First-principles data

formula & symmetry & system & method & remark & result \\
\hline
NiPdGe & P6$_{3}$/mmc & - & DFT-PBEsol & - & E$_{f}$ -0.39 eV per atom \\
Zn7Ge(SH)8Cl8 & P1 & (210) surface & DFT-r2SCAN & perhaps lowered by a distortion & surface energy per unit area 0.22 J m-2 \\